First-principles data

PtFeSb in P-62m
functional: PBE
volume: 17.1 Å³/atom